Calculated properties

Task: estimate the r²SCAN shifted to the HSE06 gap + spin-orbit coupling result for Y$_{2}$LaNa$_{3}$Te$_{6}$ in C2/m, monoclinic.
Answer: refractive index along c* at a wavelength of 589 nm 2.74, n (E ∥ b, λ = 589 nm) 3.03 and refractive index n along [100] at λ = 589 nm 3.03

Task: estimate the r²SCAN shifted to the HSE06 gap result for BaThP$_{2}$O$_{8}$ in C2/c, monoclinic.
Answer: refractive index at 589 nm in a direction 25° from the a axis 1.73, n (λ = 589 nm, E at 13° to c) 1.75 and n (E ∥ b, λ = 589 nm) 1.76

Q: What does r²SCAN shifted to the HSE06 gap + spin-orbit coupling give for ThPb$_{3}$Na$_{2}$S$_{6}$ in C2/m, monoclinic?
A: The n (E ∥ b, λ = 589 nm) is 3.04, the refractive index at 589 nm in a direction 3° from the a axis is 3.05 and the index of refraction at 589 nm almost perpendicular to the ab-plane is 3.20.

Q: What does r²SCAN shifted to the HSE06 gap give for Cu2InVS4 in Ama2?
A: The refractive index n along [100] at λ = 589 nm is 3.31, the n (E ∥ b, λ = 589 nm) is 3.33 and the refractive index for 589 nm light polarised parallel to the c-axis is 3.30.

Task: estimate the r²SCAN+U shifted to the HSE06 gap result for TlMn(CO3)2 in P-1.
Answer: n (λ = 589 nm, E at 47° to c) 1.76, n (λ = 589 nm, E at 43° to c) 2.05 and refractive index at 589 nm in a direction 28° from the a axis 2.19

Q: What does r²SCAN shifted to the HSE06 gap give for RbTlOsF6 in P312?
A: The n$_{o}$(589 nm) is 1.64 and the refractive index for 589 nm light polarised parallel to the c-axis is 1.56.

Q: What does r²SCAN shifted to the HSE06 gap + spin-orbit coupling give for TlLaSnBr6 in P-31c?
A: The n$_{o}$(589 nm) is 2.11 and the refractive index for 589 nm light polarised parallel to the c-axis is 2.05.

Task: estimate the r²SCAN shifted to the HSE06 gap result for Li2CuNbS4 in Pmn21.
Answer: refractive index n along [100] at λ = 589 nm 3.19, n (E ∥ b, λ = 589 nm) 2.66 and refractive index for 589 nm light polarised parallel to the c-axis 3.17

Q: What does r²SCAN shifted to the HSE06 gap give for CuScOTe in P4/nmm?
A: The n$_{o}$(589 nm) is 3.69 and the refractive index for 589 nm light polarised parallel to the c-axis is 3.54.

Q: What does r²SCAN+rVV10 shifted to the HSE06 gap give for Ba2GaTiS5 in Cmc21?
A: The refractive index n along [100] at λ = 589 nm is 2.55, the n (E ∥ b, λ = 589 nm) is 2.38 and the refractive index for 589 nm light polarised parallel to the c-axis is 2.35.

Q: What does r²SCAN+rVV10 shifted to the HSE06 gap give for CsNa2PSe4 in I-42m?
A: The n$_{o}$(589 nm) is 2.16 and the refractive index for 589 nm light polarised parallel to the c-axis is 2.13.

Task: estimate the r²SCAN+U+rVV10 shifted to the HSE06 gap result for RuNiRbBr$_{6}$ in P312, trigonal.
Answer: n$_{o}$(589 nm) 2.19 and refractive index for 589 nm light polarised parallel to the c-axis 1.99